Simulation summary

- Mg3LaY2Ag3 in Amm2: PBEsol+SOC DOS near EF (about ±0.2 eV) 0.854 states/eV per atom
- Pd2NiSn4 in R-3m, +3% uniaxial strain along [1-100]: HSE06 DOS near EF (about ±0.2 eV) 0.292 states/eV per atom, strain energy 3.704 meV/atom, uniaxial stress σ (positive in tension) 1.840 GPa
- Ti3Pd2PtIn3 in P-62m, +1.2% uniaxial strain along [0001]: HISS DOS near EF (about ±0.2 eV) 0.244 states/eV per atom, spin polarization P close to the Fermi level -61.87 %, largest local magnetic moment (spin contribution) 1.054 Bohr magnetons
- NbHgI4 in C2/m: vdW-DF-cx (remark: doubtful: it relaxed to a cell whose proportions differ from the given one's by over 8%) DOS near EF (about ±0.2 eV) 0.599 states/eV per atom